{"formula": "α-cristobalite SiO2(101) with 4.9 single silanols per nm²", "case": "reaction O-Ta(NMe2)4* → O-Ta(NMe2)2(NMeCH2)* + HNMe2 (hydrogen transfer between ligands; following O-H* + Ta(NMe2)5 → O-Ta(NMe2)4* + HNMe2; the grafted Ta is bonded to one O of the surface), 1.63 nm² cell", "xc": "transition-state theory on r²SCAN+rVV10", "remark": "not checked against measurements; a lower path may exist", "base-10 logarithm of the rate constant in s⁻¹ for crossing the activation barrier at 100 °C": -6.9, "base-10 logarithm of the rate constant in s⁻¹ for crossing the activation barrier at 200 °C": -2.7, "base-10 logarithm of the rate constant in s⁻¹ for crossing the activation barrier at 300 °C": 0.0, "base-10 logarithm of the rate constant in s⁻¹ for crossing the activation barrier at 400 °C": 2.0}
{"formula": "(2×1)-reconstructed Si(100) surface with each dimer atom capped by a single F", "case": "etch step (*Si)2SiF2 + Br2(g) → (*Si)SiBrF2 + *SiBr (Br2 breaking the Si-Si back bond; once the site has reacted with 1 F2), cell area 1.18 nm²", "xc": "HSE06-D3(BJ)//r²SCAN+rVV10", "remark": "not checked against measurements", "binding energy of the reactant to the surface (negative if bound) [eV]": -0.28, "reaction energy ΔEr (product relative to isolated reactants) [eV]": -1.45, "reaction energy from separated reactants to product at the most favorable site found [eV]": -1.50}
{"formula": "Zr(CH2)(CH3)Cp2 adsorbed on Al-terminated D023-ZrAl3(110)", "xc": "r²SCAN+rVV10//rev-vdW-DF2", "remark": "the same calculation in rev-vdW-DF2 missed its lab check", "formation energy with Zr(s), CH4(g) and H2(g) as reference states [eV]": 10.85}
{"formula": "amorphous Ga-Zn-O with Ga:Zn = 2:1", "case": "Zn atom (bonded to 4 O; 3.44 Å from the defect) at interstitial H (charge -1; as H on metal; nearest metals Zn at 1.7 Å, Ga at 1.7 Å, Ga at 2.8 Å, Ga at 3.0 Å and Ga at 3.4 Å)", "xc": "HSE06 on r²SCAN geometries", "remark": "such values missed their lab check; a learned potential made the glass; usually not the lowest form at this charge; the sign means little, as η is near 1", "⁶⁷Zn NMR quadrupolar coupling parameter C_Q [MHz]": -18.2}
{"formula": "amorphous Ga-Zn-O with Ga:Zn = 5:1", "case": "O atom (bonded to 2 Ga and 1 Zn; 3.85 Å from the defect) at an O vacancy with one H 2.1 Å away (charge -1; as H on metal; the missing O was bonded to 3 Ga; the metals nearest to the vacant site are Ga at 1.5 Å, Ga at 1.6 Å, Ga at 2.1 Å, Ga at 3.2 Å and Zn at 3.3 Å)", "xc": "r2SCAN", "remark": "such values missed their lab check; a learned potential made the glass; metals trap two of the electrons", "oxygen-17 quadrupolar coupling C_Q [MHz]": -5.42, "asymmetry parameter η of the electric field gradient tensor": 0.89}
{"formula": "tungsten", "sg": "Pm-3n", "case": "S_i migration, S in 5-fold W coordination at the rate-determining saddle point for three-dimensional diffusion", "xc": "r2SCAN", "energy ħω of the lower of the two S modes transverse to the diffusion path (frozen lattice) [meV]": 39, "upper local-mode energy ħω_⊥ of sulfur transverse to the path (frozen host) [meV]": 79}
{"formula": "cobalt", "sg": "Fm-3m", "case": "sulfur at an interstitial site (S_i), ferromagnetic state, in equilibrium with 1 bar H2S and 1 bar H2, in the absence of compound formation", "xc": "RPBE", "remark": "not checked against measurements", "log10 of the sulfur solubility (atoms per host atom) at 100 °C": -31.9, "log10 of the sulfur solubility (atoms per host atom) at 400 °C": -19.0, "log10 of the sulfur solubility (atoms per host atom) at 800 °C": -12.9}
{"formula": "cubic aluminum phosphide", "case": "iridium-on-aluminum substitution (Ir_Al)", "xc": "DD-RSH-CAM", "r_min(Ir–P), charge state q = -1 [Å]": 2.33, "off-center displacement of Ir (charge state -1) [Å]": 0.01}
{"formula": "ordered Mg0.75Cd0.25Te", "sg": "P-43m", "case": "lithium at an interstitial site (Li_i), alloy with an ordered atomic arrangement", "xc": "r²SCAN+rVV10", "Bader charge on Li for defect charge state q = +1 [e]": 0.88}
{"formula": "4H-silicon carbide", "case": "carbon on the silicon site complexed with a fluorine-on-carbon substitution (C_Si–F_C), 4H polytype, charge 0, spin 1/2, on the hexagonal site of Si and the quasi-cubic site of C, about Cs symmetry, nucleus: Si with 4 C at 1.88 to 1.91 Å, 2.8 Å from the atom with the most spin, mean of 2 alike", "xc": "r²SCAN on HSE06 geometries", "remark": "the isotropic part lacks core polarization", "isotropic HFCC of ²⁹Si [MHz]": -24.3, "²⁹Si dipolar hyperfine coupling T (A∥ = a_iso + 2T) [MHz]": -1.91}
{"formula": "a bilayer of GaSe-type GaInSe2 (Se-Ga-In-Se from the bottom) with its upper layer shifted 7/12 of the cell's long diagonal from AbbA AbbA stacking", "case": "sites lettered from the bottom, anions in capitals, AbbA BccB is at 1/3", "xc": "r²SCAN+rVV10", "remark": "not checked against measurements", "total energy relative to the AbbA BccB-stacked bilayer [meV per unit cell]": 11.49, "interlayer separation measured between the facing planes of atoms [Å]": 3.289, "electrostatic potential of the top vacuum region relative to the bottom one [mV]": -482.2}
{"formula": "amorphous mixed oxide of indium, gallium and zinc in the atomic proportions 1:4:1", "case": "O atom (bonded to 3 Ga at 1.86 to 1.88 Å) (the lower in coupling of 2 such), quenched structure 4, no defects", "xc": "HSE06 on r²SCAN geometries", "remark": "such values missed their lab check; a learned potential made the glass", "oxygen-17 quadrupolar coupling C_Q [MHz]": 5.06}